Compound, Space group, System, Functional, Strain along the (001) plane normal [%]
FeRh4AuGa2, P4/mmm, -3% biaxial strain in the (001) plane, PBEsol, 4.757
Ti2FeIr2CuGa2, P-4m2, -0.5% biaxial strain in the (001) plane, PBEsol, 0.570
PtRhCo8, P4/m, +3% biaxial strain in the (001) plane, r2SCAN, -4.543
NiSiP2, P-4m2, +1% biaxial strain in the (001) plane, r2SCAN, -1.059